perovskite-phase KTaO3 with Nb occupying 1 of the Ta sites in 8 formula units, stress-free, space group Pm-3m, pseudocubic axes a ≤ b ≤ c by LDA (remark: the same calculation in PBEsol on the r2SCAN+rVV10 structure missed its lab check) -> optical permittivity along a 5.58, optical permittivity along b 5.58, optical permittivity along c 5.58
perovskite-phase SrHfO3 with Ge occupying 1 of the Hf sites in 8 formula units, P-1, stress-free, axes apc ≤ bpc ≤ cpc by PBEsol (remark: the same calculation in PBEsol on the r2SCAN+rVV10 structure missed its lab check; functionals give different space groups) -> optical permittivity along a 4.44, optical permittivity along b 4.45, optical permittivity along c 4.46
perovskite-phase SrHfO3 with Ce occupying 1 of the Hf sites in 8 formula units, P-1, stress-free, axes apc ≤ bpc ≤ cpc by PBEsol on r²SCAN+rVV10 geometries (remark: this method missed its lab check) -> optical permittivity along a 4.54, optical permittivity along b 4.57, optical permittivity along c 4.57
perovskite NaTaO3, (110) film at +2% biaxial strain, space group Pna21, pseudocubic axes a ≤ b by PBEsol (remark: the same calculation in PBEsol on the r2SCAN+rVV10 structure missed its lab check) -> optical permittivity along a 5.25, optical permittivity along b 5.25, optical permittivity along c 5.12
anatase-phase TiO2 with 1 Er substituted for Ti and 1 H inserted interstitially in a cell of 16 formula units, lowest-energy configuration found, zero stress, space group Pm, axes of the ideal anatase cell with a ≤ b by LDA (remark: the same calculation in PBEsol on the r2SCAN+rVV10 structure missed its lab check) -> optical permittivity along a 6.43, optical permittivity along b 6.62, optical permittivity along c 5.98
(110)-oriented BaTiO3/CaTiO3 perovskite superlattice, 1 and 1 cation planes in turn, stress-free, space group Amm2, pseudocubic axes a ≤ b by PBEsol (remark: the same calculation in PBEsol on the r2SCAN+rVV10 structure missed its lab check; functionals give different forms of the perovskite cell) -> optical permittivity along a 5.68, optical permittivity along b 4.92, optical permittivity along c 5.70
(La, Na) co-doped Ruddlesden-Popper Sr4Ti3O10 (1 La and 1 Na on Sr sites per 2 formula units), minimum-energy arrangement found, unstressed, space group P1, Ruddlesden-Popper parent axes a ≤ b by LDA (remark: the same calculation in PBEsol on the r2SCAN+rVV10 structure missed its lab check; the Ruddlesden-Popper cell can't hold tilts that may lower it) -> optical permittivity along a 5.67, optical permittivity along b 5.70, optical permittivity along c 5.31
Ruddlesden-Popper phase Sr5Ti4O13 with 1 Hf substituted for Ti in a cell of 2 formula units, stress-free cell, P1, ideal RP setting with a ≤ b by PBEsol (remark: the same calculation in PBEsol on the r2SCAN+rVV10 structure missed its lab check) -> optical permittivity along a 5.61, optical permittivity along b 5.61, optical permittivity along c 5.47
perovskite BaZrO3 with 1 Mg_Zr and 2 Nb_Zr substitutions in 8 formula units, most favorable arrangement found, cell and ions relaxed, space group P4/m, referred to pseudo-cubic axes a ≤ b ≤ c by PBEsol (remark: the same calculation in PBEsol on the r2SCAN+rVV10 structure missed its lab check) -> optical permittivity along a 5.00, optical permittivity along b 5.00, optical permittivity along c 5.03
perovskite-phase KTaO3 with Na occupying 4 of the K sites in 8 formula units, one quasi-random cell, stress-free, space group Pmmm, pseudocubic axes a ≤ b ≤ c by LDA (remark: the same calculation in PBEsol on the r2SCAN+rVV10 structure missed its lab check; functionals give different space groups) -> optical permittivity along a 5.37, optical permittivity along b 5.38, optical permittivity along c 5.39
perovskite BaZrO3 with 1 Sc_Zr and 1 Ta_Zr substitutions in 8 formula units, most favorable arrangement found, cell and ions relaxed, space group P4/mmm, referred to pseudo-cubic axes a ≤ b ≤ c by PBEsol on r²SCAN+rVV10 geometries (remark: this method missed its lab check; its symmetry isn't settled) -> optical permittivity along a 4.96, optical permittivity along b 4.96, optical permittivity along c 4.95
a (101) superlattice of rutile TiO2 and GeO2, 2 and 2 cation planes in turn, stress-free, space group P21/c, the ideal rutile cell's axes by LDA (remark: the same calculation in PBEsol on the r2SCAN+rVV10 structure missed its lab check) -> optical permittivity along a 5.51, optical permittivity along b 5.66, optical permittivity along c 6.24